Calculations on WMoCSi [#156] with GGA-PBEsol (remark: without LO-TO splitting) yield a maximum zone-center phonon frequency (no LO-TO splitting) of 617 cm^-1.